Calculated properties

CoPt5Ni2 (#139)
functional: N12
DOS near EF (about ±0.4 eV): 1.396 states/eV per atom
near-EF spin polarization: -44.12 %
largest single-site spin moment (m_max): 1.912 Bohr magnetons
formation energy referenced to the Pm-3m phases of Co3Ni and Pt3Ni: -4.616 meV per atom